DFT results

cubic Cr₇Ge in Pm-3, biaxially strained by +1% in the (001) plane / HSE06 hybrid DFT (remark: without LO-TO splitting) / highest phonon wavenumber at q = 0 (without LO–TO splitting): 337 cm^-1
rhombohedral B₂NAs in R3m, lattice fixed to that of B₂NP / r2SCAN meta-GGA / DOS near E_F (about ±0.2 eV): 0.057 states/eV per atom
tetragonal Cr₄Ga in I4/m / DFT (PBEsol) / ΔH_f: -0.02 eV atom⁻¹
Ru3ZnGa2 in P4/mmm / HSE06 hybrid DFT / frequency of the lowest Γ-point optical mode (negative values denote imaginary frequencies): 111.7 cm^-1
tetragonal ordered Ga₀.₈Al₀.₂N in I-4 / DFT-LDA / ΔH_f: -1.00 eV atom⁻¹
tetragonal LuSb₂O₄Cl in P4/mmm, biaxially strained by +0.8% in the (100) plane / r2SCAN+D3(BJ) / frequency of the lowest Γ-point optical mode (negative values denote imaginary frequencies): 71.84 cm^-1 / average electronic part of the relative permittivity: 5.518 / direction-averaged n(0): 2.349
triclinic Cd₂SnPbGe₂P₂As₂ in P1 / r2SCAN meta-GGA (remark: without LO-TO splitting) / highest phonon wavenumber at q = 0 (without LO–TO splitting): 320 cm^-1
rhombohedral Ga₂NP in R3m, biaxially strained by +1.5% in the (0001) plane / HSE06 hybrid DFT / cell volume per atom: 16.0 Å³/atom
vacancy-ordered double perovskite cesium titanium iodide / HSE06 hybrid DFT / calculated E_gap: 1.95 eV; vs experiment: band gap 1.02 eV
monoclinic Rh₄AlGaSi₄ in C2/m / PET-MAD-S 1.6 (machine-learned potential) / G_Hill: 64.46 GPa / E_VRH: 171.7 GPa / largest normal-mode wavenumber at the simulation cell's Brillouin-zone center: 410.8 cm^-1 / excess enthalpy over a mechanical mixture of P-3m1 Rh₂AlSi₂ and P-3m1 Rh₂GaSi₂: 1.061 meV atom⁻¹ / VRH Poisson's ratio: 0.332 / v_L (polycrystal): 5.981 km s⁻¹
InGaAlP3 in P3m1 / HSE06 hybrid DFT / calculated E_gap: 1.99 eV
Au2InO4 in I41/a / SevenNet-0 (machine-learned potential) / cell volume per atom: 12.7 Å³/atom